With HSE06 (partly with r2SCAN force constants) + T-matrix and Boltzmann transport, we obtain for cadmium at the carbon position (Cd_C) in 3C-SiC (space group F-43m) (charge +4, no free-carrier scattering, 1e20 defects/cm³) (remark: the same calculation in r2SCAN missed its lab check on dopants that give free carriers; the defect's scattering is probably a little low; from a small supercell, whose images affect the defect strongly; rough, as an atom is too loosely held to be harmonic) an average inverse relaxation time for phonon-defect scattering at 2 THz of 2.7 ns⁻¹, an average inverse relaxation time for phonon-defect scattering at 3 THz of 4.2 ns⁻¹, an average inverse relaxation time for phonon-defect scattering at 4 THz of 9.7 ns⁻¹, an average inverse relaxation time for phonon-defect scattering at 6 THz of 42 ns⁻¹, an average inverse relaxation time for phonon-defect scattering at 8 THz of 160 ns⁻¹ and an average inverse relaxation time for phonon-defect scattering at 12 THz of 150 ns⁻¹.